At the r2SCAN level, BaSr17 [C2/m] shows a formation energy of 0.0 eV/atom.
According to r2SCAN, NaFeIO6 [P312] has a formation energy of -1.0 eV/atom.
At the r2SCAN+rVV10 level, Cs5H3At2 [C2/m] shows a formation energy of -0.8 eV/atom.
At the r2SCAN level, SrIn6Sn5 [Immm] shows a formation energy of -0.1 eV/atom.
At the r2SCAN level, TaCo2Ni [R-3m] shows a formation energy of -0.2 eV/atom.
At the r2SCAN+U+rVV10 level, Ag2CuPuCl8 [P-1] shows a formation energy of -1.2 eV/atom.
At the r2SCAN+rVV10 level, Ba4PdBi8 [Pmm2] shows a formation energy of -0.8 eV/atom.
At the r2SCAN level, Sb2O(SO4)(TeO3) [P-1] shows a formation energy of -1.4 eV/atom.
According to r2SCAN, Li3AgH4 [Pmn2_1] has a formation energy of -0.3 eV/atom.
According to r2SCAN, MnFeCo6 [Amm2] has a formation energy of -0.1 eV/atom.
At the r2SCAN level, Ba2FeNi2N2 [Cmce] shows a formation energy of -0.5 eV/atom.
According to r2SCAN, CoNi6Al [P4/mmm] has a formation energy of -0.2 eV/atom.
According to r2SCAN, Y3Ru2Pt [P4/mmm] has a formation energy of -0.7 eV/atom.
According to r2SCAN, CsPtO3 [P6_3/mmc] has a formation energy of -1.0 eV/atom.
According to r2SCAN, VCuAu2 [P4/mmm] has a formation energy of -0.1 eV/atom.
According to r2SCAN, DyIr2Si2 [P4/nmm] has a formation energy of -1.2 eV/atom.